Calculated properties

perovskite-type SrHfO3 co-doped on the Sr sublattice with 1 Bi and 1 Li per 8 formula units, most stable of the arrangements considered, mechanically free, symmetry Pm, pseudocubic a, b, c from shortest to longest | DFT-PBEsol (remark: the same calculation in r2SCAN+rVV10 missed its lab check; the cell is polar, so this may be a frozen ferroelectric's response) | frequency of the a-polarised soft phonon: 61 cm^-1 | frequency of the b-polarised soft phonon: 182 cm^-1 | soft-mode frequency along the c axis: 30 cm^-1 | a-axis soft-mode contribution normalized to the a-axis ionic dielectric constant: 0.24 | fraction of the b-axis ionic permittivity due to the soft mode: 0.12 | soft-mode dielectric strength normalised to the sum over all polar phonons (E ∥ c): 0.65
F_O in a-InGaZnO4, oxygen position formerly bound to one gallium (1.83 Å) and two zinc atoms (1.93, 1.96 Å) | HSE06 (relaxed in HSE06) (remark: a learned potential made the glass; not checked against measurements; one site in one model; includes a lasting rearrangement of the glass) | O vacancy filling energy relative to ½F2 (q = 0 empty, q = +1 filled, EF at the CBM, negative if exothermic): -4.73 eV | O vacancy filling energy relative to ½F2 (q = +2 empty, q = +1 filled, EF at the CBM, negative if exothermic): -4.22 eV
monoclinic HfO2 [P21/c], C on O's site next to La on Hf's site, charge 0, spin 1/2, on the O site with 4 Hf at a mean 2.20 Å, about C1 symmetry, nucleus: Hf with 6 O at 2.00 to 2.35 Å and 1 C at 2.13 Å, 2.13 Å from the atom with the most spin | DFT-HSE06 (remark: the isotropic part lacks core polarization) | ¹⁷⁷Hf principal hyperfine coupling constant (smallest in magnitude): -13.2 MHz | ¹⁷⁷Hf principal hyperfine coupling constant (middle by magnitude): -16.1 MHz | ¹⁷⁷Hf principal hyperfine coupling constant (largest in magnitude): -16.6 MHz
Si on Ga's site near the interface of Si3N4 on the polar faces of GaN, 1.5 Å into the GaN from interface 2, the N face, (000-1), of GaN against Si3N4, at a site bonded to 4 N, Fermi level at the VBM of GaN, against Si and α-Ga | HISS (remark: one site in one model; a hybrid's energy for a metal is a doubtful reference; not checked against measurements) | defect formation energy in charge state +1: -3.98 eV | defect formation energy in charge state -1: 6.00 eV
added Y atom in a-AlN, in charge state +1, EF = (E_VBM + E_CBM)/2, averaged over the most favourable site per cell | HSE06 on r2SCAN geometries (remark: not checked against measurements; a learned potential made the glass) | E_sol (ref. free Y atom): -4.70 eV
diamond cubic silicon [Fd-3m, #227], Al_Si–C_i pair, total spin moment of 1 μB in the 0 charge state and 0 μB in the -1 charge state, with a metastable structure in the 0 charge state | DD-r2SCAN + one-dimensional multiphonon theory with HSE06 coupling (remark: other routes probably dominate; such values missed their lab check badly, and real capture can be far faster) | direct multiphonon-emission cross section for conduction-band electron capture at room temperature, q = 0: 1.3e-18 cm²
zircon (ZrSiO4), N_O–P_Si pair, most stable geometry for each charge state | DD-r2SCAN (remark: not checked against measurements) | relaxation volume of the defect with charge 0: -0.4 Å³ | slope of the defect formation energy versus biaxial strain in the (001) plane (tensile positive) for charge state 0: -25 meV/% | minimum ∂E_form/∂ε over orientations, uniaxial tension along [100] with lateral relaxation, charge state 0: -16 meV/% | strain derivative of the defect formation energy for uniaxial stress along [100] (tensile strain positive), charge state 0, maximum over defect orientations: -7 meV/%
Ni(tmeda)Cl2 + Cl → Ni(CH3N(CH2)CH2CH2N(CH3)CH3)Cl2 + HCl in the gas phase, tmeda: tetramethylethylenediamine | ωB97X-D3(BJ) (remark: spin-contaminated) | Hirshfeld atomic charge of nickel in product 1: 0.20 e
surface reaction CCH2CHCCCHCHC(ads) + O(ads) → CCHCHCCCHCHC(ads) + OH(ads) on Ir(100) | harmonic transition-state theory on rev-vdW-DF2 (remark: this method missed its lab check on barriers; a much lower path may exist) | log10(kf/s⁻¹) at 200 °C, per site at unit coverages: 0.1 | log10(kf/s⁻¹) at 300 °C, per site at unit coverages: 2.5 | log10(kf/s⁻¹) at 400 °C, per site at unit coverages: 4.2 | common logarithm of the rate constant of the back reaction in s⁻¹ per site, at 300 °C and unit coverages: 0.4
dititanium nitride [P42/mnm, #136], I bound to the N vacancy, I coordinated by 8 Ti + 3 N, Ti host atoms displaced from ideal positions, incl. vacancy formation energy, references: gaseous I2 for I, pure N for the removed atom | r2SCAN+rVV10 on rescaled r2SCAN geometries (remark: not checked against measurements) | solution energy without ZPE correction: 10.05 eV | energy of dissolution (r2SCAN ZPVE included): 10.08 eV
monoclinic zirconium dioxide [P21/c, #14], Be_Zr defect, charge -1, spin 1/2, about C1 symmetry, nucleus: Zr with 7 O at 2.03 to 2.29 Å, 4.25 Å from the atom with the most spin | PBEsol on HSE06 geometries (remark: this charge is never the stable one; the isotropic part lacks core polarization) | ⁹¹Zr dipolar hyperfine term T (A∥ = a_iso + 2T): -6.63 MHz
electron-induced ion-pair dissociation of gaseous SnCl3(NiPr2) into the SnCl3⁻ anion and a rearranged NiPr2⁺ cation | r2SCAN-D4//ωB97X-D3(BJ) (remark: not checked against measurements) | minimum energy thermochemically required for the reaction at 0 K: 2.96 eV
aqueous reaction in which H2O2 combined with HCl oxidizes the silicon–silicon bond of SiH2F-SiH3 (a molecular model of silicon), extra explicit H2O: 3, etchant: 1 M and preassociated, oxidation: single-step | DLPNO-CCSD(T)/CBS//B3LYP-D4 plus ωB97M-V/SMD solvation (remark: this method missed its lab check; the change with temperature is unreliable) | log10(k_Eyring/s⁻¹) per bond at 80 °C with 1 mol/L pre-associated etchant: -2.6
titanium monosilicide [Pnma, #62], Li_i defect | PBEsol on r2SCAN geometries (remark: not checked against measurements) | solution energy of Li relative to bulk Li: 2.69 eV
clean a-Al2O3 slab, C atom (bonded to 3 H and N; one of 2 alike) of intact adsorbed SiMe3(NMe2), θ = 0.90 nm⁻² | r2SCAN+rVV10 (remark: one small patch, and a learned potential made the glass; at best metastable, as a reacted form is lower) | carbon–hydrogen bond length: 1.09 angstrom | carbon–nitrogen bond length: 1.49 angstrom | vertical distance above the highest heavy atom of the adsorbate-free surface: 2.3 angstrom
low-cristobalite SiO2 (101) facet terminated by single silanols at 4.9/nm², Ga atom (in C4H11GaN2; bonded to 2 N, and to 2 O of the surface) of the adsorbed product of the step O-Ga(NMe2)2* + H → O-Ga(NMe2)(NMeCH2)* + H2 (earlier: Ga(NMe2)3 monomer binds at O-H and loses NMe2 as HNMe2), θ = 0.61 nm⁻² | r2SCAN ΔSCF on r2SCAN+rVV10 geometries (remark: not checked against measurements; the product may have lower forms) | core-level Ga 2p3/2 binding-energy shift (relative to Ga bonded to 3 N in gaseous Ga(NMe2)3): 1.00 eV | initial-state part of the Ga 2p3/2 shift (relative to Ga bonded to 3 N in gaseous Ga(NMe2)3): 1.27 eV | final-state (screening) part of the Ga 2p3/2 shift (relative to Ga bonded to 3 N in gaseous Ga(NMe2)3): -0.27 eV
ZB indium phosphide, N_P–P_In pair, charge 0, C3v symmetry, local vibrational mode: the 4th highest of 7 found about its light atoms, mostly of atoms other than the defect's N and P, 2-fold degenerate, in a phonon gap | DFT-r2SCAN (remark: further local modes may be missing) | fraction of the mode's kinetic energy on one P atom 2.28 Å from the defect P (largest among 3 such atoms): 0.18 | mode kinetic energy fraction on the 2nd largest contributor of the 3 P neighbors 2.28 Å from the defect's P: 0.17 | fraction of the mode's kinetic energy on one P atom 2.28 Å from the defect P (3rd largest among 3 such atoms): 0.15 | kinetic energy distribution (KED) fraction for one phosphorus atom in the vicinity of the defect: 0.07 | proportion of the vibrational mode's kinetic energy localised on the phosphorus of the defect: 0.04
w-ZnO:Mn with Mn at 16.7% of cation sites, cell and ions relaxed to zero stress, single Zn40Mn8O48 SQS cell | r2SCAN+rVV10 | ECN(Zn): 4.0 | mean Zn bond length: 1.969 angstrom | ECN(Mn): 4.0 | mean Mn bond length: 2.034 angstrom | ECN(O): 4.0 | mean O bond length: 1.978 angstrom
bare wurtzite ZnO(10-10) surface, C atom (in C2H6Ga; bonded to 3 H and Ga; one of 2 alike) of the adsorbed product of the step GaMe3 → GaMe2* + Me*, θ = 0.75 nm⁻² | r2SCAN ΔSCF on r2SCAN+rVV10 geometries (remark: its lab check passed, but had no case like this; the product may have lower forms) | C 1s BE (vs. E_vac of the adsorbate-free surface, one-point calibration to experiment): 288.91 eV
Ti2AlC [P63/mmc, #194], In diffusion by exchange with a vacancy, Al-site substitutional–vacancy pair, vacancy also on the Al site | RPBE on r2SCAN geometries (remark: not checked against measurements; activation energies built on it missed their lab check) | migration barrier within the (001) plane: 0.81 eV | highest saddle-point energy for solute jumps, relative to the most stable solute–vacancy pair: 0.68 eV
Si3N4/Si(001) stack, Si atom (bonded to 1 H at 1.61 Å and 3 Si at 2.32 to 2.34 Å; bonded to the added H; 9.1 Å into the Si from the other interface) at interstitial H (charge +1; 8.3 Å into the Si from the interface) in a stack | HSE06 ΔSCF (remark: atoms' shifts narrowly missed their lab check; one small model of the interface; the frozen core made Si's shifts 12% too large in test molecules) | silicon 2p core-electron binding energy relative to its average inside the Si with the defect absent: 1.08 eV
HCl attack on an In(OH)2(H2O)-NHIn(OH)2(H2O) cluster representing InN with In–N bond rupture in aqueous medium, 3 extra explicit H2O, [preassociated etchant] = 1 M, via initial coordination of the entering group to the metal | r2SCAN-D4/SMD//B3LYP-D4 (remark: this method missed its lab check; the metal has fewer neighbors than in many solids, so may react far more easily than its film; the metal may hold too few waters; ωB97M-V's barriers on metals are below measured ones; forms with a further bridge, which can be much lower, were left out) | largest free energy barrier at 25 °C measured from the reactants or any preceding minimum: 54.7 kJ/mol | log10(k_Eyring/s⁻¹) per bond at 25 °C with 1 mol/L pre-associated etchant: 3.2
an extra Ir atom in silicon-rich hydrogenated amorphous silicon nitride (SiN:H) with 13% H, mean over cells' lowest sites | DD-PBE0 on r2SCAN geometries (remark: not checked against measurements; the glass is a bond-switching model; a charge between them is left out, as it didn't stay on the guest) | (3+/+) defect level above the top of the valence band: 0.61 eV
GaN (P63mc) with Al on 6.25% of the Ga sites (2.7×10²¹ cm⁻³), periodic array of neutral dopants, at the undoped r2SCAN lattice, no spin-orbit coupling | LAK on r2SCAN geometries (remark: not checked against measurements) | conduction band velocity normalized to the undoped band's at the level one electron per dopant would reach (corrected for the dopant array's band folding): 0.99 | unfolded conduction-band spectral weight at the Fermi level expected for one electron per dopant: 99 % | relative Al weight in conduction-band states at the one-electron-per-dopant filling level: 0.8 % | contribution of the replaced host atom to the conduction band before doping, at the Fermi level for one electron per dopant: 2.3 %
zirconium disilicide [Cmcm, #63], K_Zr defect, rich limits from the elemental reference phases or the onset of spontaneous vacancy formation, neglecting secondary compound phases | optB86b-vdW on r2SCAN geometries (remark: not checked against measurements) | solution energy of K under Zr-rich conditions, relative to bulk K: 4.72 eV | solution energy of K under Si-rich conditions, relative to bulk K: 2.71 eV
Al(CH3)3* on Al-terminated RuAl(100) at a preadsorbed Cp coverage of 3.1 nm⁻², cell cross-section 1.61 nm^2 | rev-vdW-DF2 | adsorbate net charge from Bader charge analysis: -0.02 e | ΔWF on adsorption: 0.34 eV | highest harmonic vibrational frequency of the adsorbate: 2996 cm^-1
amorphous InZnO_x (In/Zn = 5/1), Zn atom (bonded to 5 O; 3.37 Å from the defect) at interstitial H (charge -1; as H on metal; nearest metals In at 1.9 Å, In at 1.9 Å, In at 3.1 Å, In at 3.3 Å and Zn at 3.4 Å) | DFT-r2SCAN (remark: not checked against measurements; a learned potential made the glass; usually not the lowest form at this charge; without the cell's charged background, about 0.2 eV higher per unit of positive charge; with the core hole its sign may differ) | initial-state chemical shift of the Zn 1s binding energy from its mean in the defect-free film: 0.27 eV | defect-induced initial-state shift in the Zn 1s binding energy of the same atom: -0.03 eV
aqueous equilibrium [Y(NH2OH)(H2O)7]³⁺ ⇌ [Y(NH2O)(H2O)6]²⁺ + H2O + H⁺, ligand, in any protonation state: hydroxylamine | PBE0-D3(BJ)/SMD//B3LYP-D4 with 12 explicit outer waters (remark: the same calculation in ωB97M-V/SMD missed its lab check; the method's mean absolute error on like measurements is 2.2 log units) | pK_a at 25 °C: 5.0
OH-terminated amorphous Ta2O5 (4.7 OH nm⁻²), surface Ta atom (bonded to 6 O; 3.8 Å below the adsorbate-free surface's top heavy atom) beside intact adsorbed pyridine, θ = 0.79 nm⁻² | HSE06 ΔSCF on r2SCAN+rVV10 geometries (remark: its lab check passed, but had no case like this; one small patch, and a learned potential made the glass; the surface is metastable, as it has a lower form; less sure for a transition metal in a compound) | tantalum 4f7/2 core-electron binding energy shift (ΔCEBE) from the same level in the substrate: -0.05 eV
Ga3AlP4 [P-43m, #215], Pb_Ga defect, atomically ordered alloy | DFT-r2SCAN | shortest Pb–P bond length, q = -1: 2.71 angstrom | displacement of Pb from the lattice site in charge state -1: 0.30 angstrom
the reaction HI* → H* + I* on Mo(110) precovered with 6.2 Br per nm², 1.12 nm² cell | harmonic transition-state theory on r2SCAN+rVV10//rev-vdW-DF2 (remark: the same calculation in rev-vdW-DF2 missed its lab check on clean surfaces' barriers; any barrier to entering the layer is left out; the saddle is mainly another motion than the bond's breaking) | log10 of the reactive uptake coefficient at 300 °C, excluding site blocking by the layer: 0.0
polar orthorhombic Pca2_1 phase of HfO2 with 12.5% of its cations replaced by La plane by plane in adjacent planes normal to its a axis and 3.12% of its O sites vacant for charge compensation, stress: 0, cell: Hf28La4O62, polarization reversal path: lowest found without constraints, formula units switched: 32 | DFT (LDA) (remark: not checked against measurements) | energy barrier to polarisation reversal, ΔEb: 58.0 meV per formula unit